Simulation summary

Q: What does rev-vdW-DF2 give for the surface reaction Si₂H₆* → SiH₃SiH₂* + H* on CsCl-type RuSi (110), Ru/Si-terminated, carrying 14.4 Si per nm² beforehand (0.97 nm² surface supercell) (remark: this method missed its lab check on clean surfaces' barriers; the surface itself rearranges)?
A: The reverse barrier height, Eb,rev, from products at infinite separation on the surface is 1.13 eV.